First-principles data

## H-terminated Si(110) (one H per surface Si atom), etch step (*Si)(*SiH)2Si(OH) + H2O(g) + H2O(g) → (*Si)(*SiH)Si(OH)2 + *SiH2 + H2O(g) (H2O breaking the Si-Si chain bond, with a second H2O as the proton's relay), 1.25 nm² cell
HSE06-D3(BJ)//r²SCAN+rVV10 results
remark: not checked against measurements
total binding energy of the two coadsorbed reactants relative to the free molecules and surface (negative if bound): -0.80 eV
reaction energy from separated reactants to separated products: 0.23 eV
ΔE (separated reactants → adsorbed products): 0.03 eV
desorption energy E_des of the volatile product: 0.20 eV